Simulation summary

[ωB97M-V//r2SCAN+rVV10] amorphous SiO2 with 4.1×10¹⁴ OH/cm², reaction [C2H3O2]* + MoO2Cl2 → Cl* + [C2H3O2]MoO2Cl at a full inhibitor layer of acetic acid (bound by AcOH + OH* → C2H3O2* + H2O; 3.4 per nm²), less one molecule per cell,, slab cell with a surface area of 1.45 nm² (remark: not checked against measurements; one patch of a glass that a learned potential made; the slab has a lower form): transition-state energy (relative to the separated reactants) = 0.69 eV, activation barrier (from the adsorbed state) = 1.55 eV, reaction energy (from the separated reactants to the adsorbed products) = -0.74 eV, reaction energy (from the separated reactants to the separated products) = 0.30 eV